Hf4TiC2N3 (Immm) was studied in PBEsol (remark: without LO-TO splitting), where its ω_max(Γ) equals 623 cm⁻¹. Within PBEsol, tetragonal Zn₄ScLa₃ (P4/mmm) (remark: without LO-TO splitting) is found to have an ω_max(Γ) of 187 cm⁻¹.